Calculated properties

Q: What does BEEF-vdW give for neutral N$_\text{i}$ in SrCa$_{2}$ZnN [P4/mmm] (30-atom host supercell, chemical potentials taken from the elemental phases) (remark: doubtful: it includes the strain energy of another functional's geometry)?
A: The E$_{f}$ is -1.1 eV.

Q: What does rev-vdW-DF2 give for neutral interstitial Sr (Sr(i)) in Sr6AuN [C2/m, no. 12] (32-atom simulation cell, with respect to the elemental phases) (remark: doubtful: it includes the strain energy of another functional's geometry)?
A: The E$_{f}$ is 1.3 eV.